DFT results

We ran DFT-PBEsol on IrNiGeSi (Pmc21) (-1% axial strain in the [010] direction) and found that its longest distance from Ge to its first shell of neighbours is 2.772 Å and its mean transverse strain is 0.389 %.